Simulation summary

InTi2N (R3m, no. 160) by rSCAN => ΔE_f -1.22 eV atom⁻¹
ordered Mg0.5Zn0.5Pt3 (Fm-3m, no. 225) by SG4 => ΔE_f -0.43 eV atom⁻¹
SnAuZr6 (Pm-3, no. 200) by DFT (r2SCAN) => ΔE_f -0.42 eV atom⁻¹
HfAg2Br5Cl (Cm, no. 8) by r2SCAN+D3(BJ) => ΔE_f -1.29 eV atom⁻¹
Zn4Ag3Pd (P4/mmm, no. 123) by hybrid DFT (HSE06) => ΔE_f -0.23 eV atom⁻¹
InAlO2 (P63/mmc) by DFT (r2SCAN) => ΔE_f -2.43 eV atom⁻¹
ordered Ga0.75Al0.25P0.5Sb0.5 (Amm2, no. 38) by hybrid DFT (HSE06) (remark: doubtful: it includes the strain energy of another functional's geometry) => ΔE_f -0.33 eV atom⁻¹
Ba2SrS3 (P-3m1) by MACE-MPA-0 (machine-learned potential) => ΔE_f -2.09 eV atom⁻¹
ordered ZnS0.5Se0.25Te0.25 (Amm2, no. 38) by MS-PBEl => ΔE_f -0.59 eV atom⁻¹
Hf3ZrTi2Au3Cu3 (Cmm2) by DFT (r2SCAN) => ΔE_f -0.34 eV atom⁻¹
Ni3Ru3MoNb2W3 (P-1, no. 2) by hybrid DFT (HSE06) => ΔE_f -0.03 eV atom⁻¹
GaZn2Pd4Mg (P4/mmm, no. 123) by DFT (PBEsol) => ΔE_f -0.64 eV atom⁻¹